The reaction SiH2Cl2(g) → SiH2Cl* + Cl* (dissociative adsorption) at two top atoms that face each other across a trough (bare Si and bare Si) on otherwise H-saturated Si(110) (1.25 nm² supercell) was studied in RPBE//r²SCAN+rVV10 (remark: r2SCAN+rVV10 missed its lab check on barriers; a lower path may exist), where its activation energy from the adsorbed state equals 0.44 eV, its E$_{TS}$ − E(separated reactants) equals 0.60 eV, its backward reaction barrier equals 2.13 eV and its maximum uphill energy along the reaction pathway, from any state to any later one equals 0.60 eV.
The reaction O-Si(NCO)3* + H2O → O-Si(NCO)2(OH)* + HNCO (co-reactant's ligand exchange; following O-H* + Si(NCO)4 → O-Si(NCO)3* + HNCO; the grafted Si is bonded to one O of the surface) on OH-terminated α-cristobalite SiO$_{2}$(101) with 4.9 OH nm⁻² as single silanols (cell area 1.63 nm²) was studied in rev-vdW-DF2//r²SCAN+rVV10 (remark: r2SCAN+rVV10 missed its lab check on barriers), where its activation energy from the adsorbed state equals 0.98 eV, its barrier height measured from the separated reactants equals 0.27 eV and its reverse activation barrier E$_{a}$,r with respect to the adsorbed products equals 1.00 eV.
The reaction CH3* + H* → CH4(g) (recombinative desorption) at two bonded surface atoms (Ga-CH3 and As-H) on otherwise clean GaAs(110), strained by +3.0% in its plane (1.44 nm² cell) was studied in ωB97M-V//r²SCAN+rVV10 (remark: r2SCAN+rVV10 missed its lab check on barriers; a higher saddle may lie on the way), where its E$_{a}$ equals 1.86 eV and its E$_{b}$,rev referenced to the adsorbed products equals 2.10 eV.
The reaction SiHCl3(g) → SiCl3* + H* (dissociative adsorption) at the two atoms of one dimer (bare Ge and bare Ge) on otherwise Cl-covered Ge(001)-2×1 (2.56 nm² cell) was studied in HSE06-D3(BJ)//r²SCAN+rVV10 with a ωB97M-V cluster correction (remark: r2SCAN+rVV10 missed its lab check on barriers), where its activation energy from the adsorbed state equals 1.34 eV, its E$_{TS}$ − E(separated reactants) equals 0.53 eV, its backward reaction barrier equals 2.22 eV and its maximum uphill energy along the reaction pathway, from any state to any later one equals 1.34 eV.
Within r²SCAN+rVV10, the ligand transfer F* + Zn(CH3)2 → CH3* + ZnF(CH3), which hands CH3 to a top La atom (originally bonded to 9 F) on (0001) LaF$_{3}$ surface (1.33 nm² supercell) (remark: this method missed its lab check on barriers; a lower path may exist) is found to have an activation energy from the adsorbed state of 1.96 eV, an E$_{TS}$ − E$_{separated}$ reactants of 1.19 eV and a reverse barrier height referenced to the adsorbed products of 0.31 eV.
The reaction N-AlMe(OiPr)* + N2H4 → N-Al(OiPr)(NHNH2)* + CH4 (co-reactant's ligand exchange; following N-H* + AlMe2(OiPr) → N-AlMe(OiPr)* + CH4; the grafted Al is bonded to one N and two NH2 of the surface) on (0001)-oriented beta-Si$_{3}$N$_{4}$ with surface concentrations of 6.0 NH$_{2}$/nm2 and 6.0 NH/nm2 (cell area 1.50 nm²) was studied in r²SCAN+rVV10 (remark: this method missed its lab check on barriers; a lower path may exist), where its activation energy from the adsorbed state equals 1.28 eV, its barrier height measured from the separated reactants equals 0.72 eV and its backward barrier from an intermediate equals 2.04 eV.
Within ωB97M-V//r²SCAN+rVV10, the ligand transfer F* + Hacac → acac* + HF, which hands acac to a top In atom (originally bonded to 3 O and 3 F) on F-terminated bixbyite In$_{2}$O$_{3}$(111) (3.4 F nm⁻²) (1.78 nm² supercell) (remark: r2SCAN+rVV10 missed its lab check on barriers; a barrierless path may exist; no saddle was found; the barrier may be largely the molecule's release from another site; the ligand ends on another atom; the reagent may bind far more strongly at the surface's O) is found to have an activation energy from the adsorbed state of 0.63 eV.
Within r²SCAN+rVV10, the reaction O-H* + Cu(hfac)(vtms) → O-Cu(vtms)* + Hhfac (first ligand exchange; vtms = vinyltrimethylsilane) on (0001) surface of α-Al$_{2}$O$_{3}$, hydroxylated with 15.3 bridging OH per nm² (cell area 1.37 nm²) (remark: this method missed its lab check on barriers; a higher saddle may lie on the way; no saddle was found) is found to have an activation energy from the adsorbed state of 2.25 eV and an overall E$_{a}$ (max. rise from any state to a later state, incl. desorption) of 2.25 eV.
The etch step NF3(g) → 2 F (each on 3 Ni) + NF (on 3 Ni) (NF3 breaking its N-F bond) on bare Ni(111) surface (0.83 nm² supercell) was studied in r²SCAN+rVV10 (remark: not checked against measurements), where its activation energy from the adsorbed state equals 0.06 eV, its E$_{TS}$ − E$_{separated}$ reactants equals -0.37 eV, its backward reaction barrier equals 5.65 eV and its effective activation energy E$_{a}$,eff (largest uphill climb from any state to a later one) equals 0.06 eV.
The reaction I* + H* → HI(g) (recombinative desorption) at two neighbouring top atoms (Ge-I and Ge-H) on otherwise H-saturated Si(111) (1.15 nm² supercell) was studied in rev-vdW-DF2//r²SCAN+rVV10 (remark: r2SCAN+rVV10 missed its lab check on barriers; no saddle was found), where its E$_{a}$ equals 2.71 eV.
The ligand transfer F* + SiHCl(CH3)2 → Cl* + SiHF(CH3)2, which hands Cl to a top Y atom (originally bonded to 3 O and 3 F) on fluorinated bixbyite Y2O3(111), with 3.1 F per nm² (1.94 nm² cell) was studied in ωB97M-V//r²SCAN+rVV10 (remark: r2SCAN+rVV10 missed its lab check on barriers; the reagent may bind far more strongly at the surface's O), where its activation energy from the adsorbed state equals 1.07 eV and its overall activation barrier including product desorption (maximum energy increase from any state to a subsequent one) equals 1.07 eV.
Within HSE06-D3(BJ)//r²SCAN+rVV10 with a CCSD(T) cluster correction, the reaction NH2(g) + H* → NH3(g) (abstraction by a radical) at a surface C atom on H-terminated (110) face of diamond (1.07 nm² supercell) (remark: r2SCAN+rVV10 missed its lab check on barriers) is found to have an activation energy from the adsorbed state of 0.35 eV, an E$_{TS}$ − E(separated reactants) of 0.22 eV, an E$_{b}$,rev referenced to the adsorbed products of 0.91 eV and an effective energy barrier including the desorption step (largest climb from any state to any later state) of 0.35 eV.
Within rev-vdW-DF2//r²SCAN+rVV10, the reaction OH* + HCOOH → O2CH* + H2O (surface group's replacement) on hydroxylated rutile-phase SnO$_{2}$(110) bearing 4.7 terminal and 4.7 bridging OH groups per nm² (1.29 nm² supercell) (remark: not checked against measurements; sensitive to the slab's thickness) is found to have an activation energy from the adsorbed state of 1.00 eV, an E$_{TS}$ − E(separated reactants) of 0.36 eV and an E$_{b}$,rev referenced to the adsorbed products of 1.00 eV.
The ligand transfer F* + AlCl3 → Cl* + AlFCl2, which hands Cl to the added Al atom (originally bonded to 5 F) on α-AlF3(01-12) with one added AlF3 unit (1.92 nm² cell) was studied in r²SCAN+rVV10 (remark: this method missed its lab check on barriers; a higher saddle may lie on the way; a lower path may exist; the barrier may be largely the molecule's release from another site), where its activation energy from the adsorbed state equals 1.98 eV, its E$_{TS}$ − E$_{separated}$ reactants equals -0.56 eV and its reverse barrier height referenced to the adsorbed products equals 0.97 eV.
Within r²SCAN+rVV10, the etch step (*C)SiH3 + *Si-H → *C-*Si + SiH4(g), where the two that stay were already bonded before the step (SiH4 leaving, with a neighbour's H; once the site has reacted with 2 H2) on 4H-SiC(0001), with one H on each top Si atom (0.98 nm² cell) (remark: this method missed its lab check on barriers; on the hexagonally stacked one of this polytype's two terraces) is found to have an E$_{a}$ of 1.22 eV and an overall E$_{a}$ (max. rise from any state to a later one, incl. desorption) of 1.22 eV.
Within HSE06-D3(BJ)//r²SCAN+rVV10, the reaction O-H* + BCl3 → O-BCl2* + HCl (first ligand exchange) on hydroxylated monoclinic HfO2(001), with 7.6 bridging OH per nm² (1.06 nm² cell) (remark: r2SCAN+rVV10 missed its lab check on barriers; a higher saddle may lie on the way; a lower path may exist) is found to have an activation energy from the adsorbed state of 1.08 eV, a barrier height measured from the separated reactants of -1.09 eV and a backward barrier from an intermediate of 1.77 eV.
The etch step *GaF2 + HF(g) → *GaF2-F + H (on 1 P), where F is shared with Ga (HF splitting its H-F bond; once the site has reacted with 2 HF) on bare GaP(110) (1.25 nm² cell) was studied in r²SCAN+rVV10 (remark: not checked against measurements; a barrierless path may exist), where its E$_{TS}$ − E$_{intermediate}$ equals 0.54 eV, its E$_{TS}$ − E$_{separated}$ reactants equals -0.78 eV and its activation energy of the reverse reaction, measured from an intermediate equals 0.65 eV.
The ligand transfer O* + Htfac → O-H* + tfac* (tfac = trifluoroacetylacetonate), which hands tfac to a top Ti atom (originally bonded to 5 O) on clean (110) facet of rutile-structured TiO$_{2}$ (1.15 nm² supercell) was studied in rev-vdW-DF2//r²SCAN+rVV10 (remark: not checked against measurements; sensitive to the slab's thickness; the barrier may be largely the molecule's release from another site), where its activation energy from the adsorbed state equals 0.24 eV, its E$_{TS}$ − E$_{separated}$ reactants equals -0.93 eV, its backward reaction barrier equals 0.83 eV and its effective activation energy E$_{a}$,eff (largest uphill climb from any state to a later one) equals 0.24 eV.
Within HSE06-D3(BJ)//r²SCAN+rVV10, the reaction H* + H* → H2(g) (recombinative desorption) at two bonded surface atoms (In-H and P-H) on otherwise unpassivated InP(110) surface (1.47 nm² supercell) (remark: r2SCAN+rVV10 missed its lab check on barriers; a higher saddle may lie on the way) is found to have an E$_{a}$ of 1.74 eV and an E$_{b}$,rev referenced to the adsorbed products of 1.52 eV.
The reaction GaCl3(g) + NH2* → NH(GaCl2)* + HCl(g) (exchange with a surface group; the two bonds swap partners) at a surface Al atom on otherwise clean AlN(10-10) (a neighbouring N bears H, 1.23 nm² cell) was studied in ωB97M-V//r²SCAN+rVV10 (remark: not checked against measurements; the products lie above the transition state; the reference surface relaxed to a lower form; the saddle covers only part of the step; the surface rearranged as it relaxed), where its activation energy from the adsorbed state equals 2.56 eV, its E$_{TS}$ − E(separated reactants) equals -1.34 eV and its effective energy barrier including the desorption step (largest climb from any state to any later state) equals 3.07 eV.
The reaction GaCl3(g) → GaCl2* + Cl* (dissociative adsorption; GaCl2 goes to the Sb atom and Cl to the Ga atom) at two bonded surface atoms (bare Ga and bare Sb) on clean (110) surface of GaSb (1.58 nm² supercell) was studied in HSE06-D3(BJ)//r²SCAN+rVV10 (remark: r2SCAN+rVV10 missed its lab check on barriers), where its activation energy from the adsorbed state equals 0.84 eV, its E$_{TS}$ − E(separated reactants) equals -1.49 eV and its backward reaction barrier equals 0.51 eV.
Within rev-vdW-DF2//r²SCAN+rVV10, the etch step HF(g) → F (on 1 Ta) + H (on 1 OH) (HF splitting its H-F bond, starting over Ta and O) on Ta$_{2}$O$_{5}$ (amorphous, OH surface density 4.7/nm²) (cell area 1.27 nm²) (remark: not checked against measurements; one patch of a glass that a learned potential made; the surface is metastable, as it has a lower form) is found to have an activation energy from the adsorbed state of 0.57 eV, an energy of the transition state with respect to the infinitely separated reactants of -0.44 eV and a ΔE‡_rev of 0.17 eV.
Within rev-vdW-DF2 on r²SCAN+rVV10 geometries, the reaction La-O + H2O → La-OH + H-O of one molecule with one La-O bond in La$_{2}$O$_{3}$ glass (at one representative 2.34 Å La–O bond, attacked La coordinated by 7 O, leaving O by 4 La at 96°, 102° and 102° to that bond) (remark: barely checked against measurements; a learned potential made the glass; other bonds change too; probably about 0.2 eV too low, to judge by coupled cluster on molecules; the search is unsure in glasses with a metal; next to no barrier is left with zero-point energy; the attacked bond doesn't fully break) is found to have a barrier height from the molecule's lowest-energy configuration adjacent to the bond of 0.04 eV.
The etch step CH3F(g) → CH3 (on 1 O) + F (on 2 Sr), with the surface's Ti-O parted (CH3F breaking its C-F bond) on adsorbate-free, SrO-terminated (001) slab of tetragonal SrTiO$_{3}$ (1.21 nm² supercell) was studied in HSE06-D3(BJ)//r²SCAN+rVV10 (remark: not checked against measurements), where its activation energy from the adsorbed state equals 2.18 eV, its E$_{TS}$ − E$_{separated}$ reactants equals 1.73 eV and its backward reaction barrier equals 3.45 eV.
Within HSE06-D3(BJ)//r²SCAN+rVV10, the etch step CHF3(g) → CHF2 (on 1 O) + F (on 1 Ga), with the surface's O-Ga parted (CHF3 breaking its C-F bond) on bare amorphous InGaZnO4 (1.16 nm² cell) (remark: not checked against measurements; a lower path may exist; one patch of a glass that a learned potential made) is found to have an activation energy from the adsorbed state of 2.18 eV, an E$_{TS}$ − E$_{separated}$ reactants of 1.57 eV and a backward reaction barrier of 3.43 eV.
The reaction O-SnI3* + H2O → O-SnI2(OH)* + HI (co-reactant's ligand exchange; following O-H* + SnI4 → O-SnI3* + HI; the grafted Sn is bonded to two O of the surface; one surface proton has also moved) on hydroxylated wurtzite ZnO(0001), with 5.6 bridging OH per nm² (1.08 nm² cell) was studied in rev-vdW-DF2//r²SCAN+rVV10 (remark: r2SCAN+rVV10 missed its lab check on barriers; other bonds change too; the barrier may be largely the molecule's release from another site; the polar slab has an unscreened field; the saddle may be that of another motion), where its activation energy from the adsorbed state equals 2.69 eV, its E$_{TS}$ − E(separated reactants) equals 1.48 eV and its E$_{b}$,rev referenced to the adsorbed products equals 0.66 eV.
The reaction O-H* + SiH3(NiPr2) → O-SiH3* + HNiPr2 (first ligand exchange) on GaN(0001) with a 3:1 OH:H$_{2}$O termination of the top-layer Ga atoms (1.05 nm² supercell) was studied in r²SCAN+rVV10 (remark: this method missed its lab check on barriers; other bonds change too; the polar slab has an unscreened field), where its E$_{a}$ (relative to an intermediate) equals 0.24 eV, its E$_{TS}$ − E(separated reactants) equals -0.33 eV, its E$_{b}$,rev referenced to the adsorbed products equals 0.72 eV and its effective energy barrier including the desorption step (largest climb from any state to any later state) equals 0.46 eV.
The reaction Ga(CH3)3(g) + H* → Ga(CH3)2* + CH4(g) (exchange with a surface group; the two bonds swap partners) at a surface Sn atom next to Ge on H/Ge(001)-(2×1) (2.56 nm² supercell) was studied in RPBE//r²SCAN+rVV10 (remark: not checked against measurements), where its activation energy from the adsorbed state equals 0.71 eV, its E$_{TS}$ − E(separated reactants) equals 1.05 eV, its E$_{b}$,rev referenced to the adsorbed products equals 1.91 eV and its effective energy barrier including the desorption step (largest climb from any state to any later state) equals 1.05 eV.